With PBEsol, we obtain for Cs2KIrH6 (Fm-3m) (remark: doubtful) a reciprocal of the direction-averaged inverse hole effective mass of 7.478 m_0.
With PBEsol, we obtain for PbTi4O9 (C2) a reciprocal of the direction-averaged inverse hole effective mass of 3.045 m_0, an arithmetic mean of the Voigt and Reuss shear moduli of 18.32 GPa, an E_VRH of 50.96 GPa, a νH of 0.390 and a longitudinal wave velocity of the polycrystalline aggregate of 4.618 km/s.
Calculations on YLuCu2Te4 (P2/m) with optPBE-vdW yield a reciprocal of the direction-averaged inverse hole effective mass of 0.322 m_0.
With rev-vdW-DF2, we obtain for Mg4ZnCdO6 (C2/m) a reciprocal of the direction-averaged inverse hole effective mass of 1.051 m_0.
Calculations on Ba2Lu2AgAuSe2Te4 (Amm2) with PBEsol yield a reciprocal of the direction-averaged inverse hole effective mass of 0.262 m_0.
With LDA, we obtain for H4PbNCl3 (R3) a reciprocal of the direction-averaged inverse hole effective mass of 0.452 m_0.
Calculations on K2TeCl4I2 (I4/m) with PBEsol yield a reciprocal of the direction-averaged inverse hole effective mass of 1.469 m_0, an arithmetic mean of the Voigt and Reuss shear moduli of 4.37 GPa, an E_VRH of 11.31 GPa, a single-crystal elastic constant C11 of 13.39 GPa and a single-crystal elastic constant C12 of 3.64 GPa.
Calculations on CsMg4P3 (P4/mmm) with r²SCAN yield a reciprocal of the direction-averaged inverse hole effective mass of 1.179 m_0.